Computed values

Compound & Case & Method & Remark & Result \\
\hline
H-saturated Si(100)-2×1 (two H per dimer, one on each Si) & reaction Si-H* + AlMe2(OiPr) → Si-Me* + AlHMe(OiPr) (ligand's swap with surface hydrogen), simulation cell of area 1.18 nm² & transition-state theory on HSE06-D3(BJ)//r2SCAN+rVV10 & not checked against measurements & log10 of the rate constant of crossing the barrier in s⁻¹ (from the adsorbed state, 100 °C) -2.9; log10 of the rate constant of crossing the barrier in s⁻¹ (from the adsorbed state, 200 °C) 0.1; log10 of the rate constant of crossing the barrier in s⁻¹ (from the adsorbed state, 300 °C) 2.1; log10 of the rate constant of crossing the barrier in s⁻¹ (from the adsorbed state, 400 °C) 3.5 \\
otherwise hydrogen-terminated Si(110) surface & reaction Cl* + H* → HCl(g) (recombinative desorption) at two bonded surface atoms (Si-Cl and Ge-H), surface supercell of 1.25 nm² & transition-state theory on HSE06-D3(BJ)//r2SCAN+rVV10 & r2SCAN+rVV10 missed its lab check on barriers; the products lie above the transition state & log10 of the rate constant of crossing the barrier in s⁻¹ (400 °C) -4.3; log10 of the rate constant of crossing the barrier in s⁻¹ (600 °C) -0.2; log10 of the rate constant of crossing the barrier in s⁻¹ (800 °C) 2.4; log10 of the rate constant of crossing the barrier in s⁻¹ (1000 °C) 4.1 \\
amorphous SiO$_2$ with a surface Si-CH$_3$ density of 4.1 nm⁻² & etch step (*O)3Si(CH3) + HF(g) + NH3(g) → (*O)2SiF(CH3) + *OH + NH3(g) (HF breaking the Si-O back bond, with NH3 as the proton's relay), Si center with bond distances of 1.62, 1.64 and 1.67 Å to O and 1.85 Å to C before reaction, 1.62 Å bond cleaved, 1.45 nm² simulation cell & transition-state theory on HSE06-D3(BJ)//r2SCAN+rVV10 with a ωB97M-V cluster correction & r2SCAN+rVV10 missed its lab check on barriers; may include the release of crowding strain; one patch of a glass that a learned potential made; one site of one small amorphous model; the products lie above the transition state & log10 of the rate constant of crossing the barrier in s⁻¹ (from the adsorbed state, 25 °C) 0.8; log10 of the rate constant of crossing the barrier in s⁻¹ (from the adsorbed state, 250 °C) 5.4; log10 of the rate constant of crossing the barrier in s⁻¹ (from the adsorbed state, 600 °C) 7.8 \\
β-Si$_3$N$_4$(0001) surface with 6.0 NH$_2$/nm² and 6.0 NH/nm² & reaction N-MoF5* + NH3 → N-MoF4(NH2)* + HF (co-reactant's ligand exchange; following N-H* + MoF6 → N-MoF5* + HF; the grafted Mo is bonded to one N of the surface; one surface proton has also moved), surface supercell of 1.50 nm² & transition-state theory on HSE06-D3(BJ)//r2SCAN+rVV10 & r2SCAN+rVV10 missed its lab check on barriers; the products lie above the transition state; the saddle may be that of another motion & log10 of the rate constant of crossing the barrier in s⁻¹ (from the adsorbed state, 300 °C) 4.7; log10 of the rate constant of crossing the barrier in s⁻¹ (from the adsorbed state, 400 °C) 5.6 \\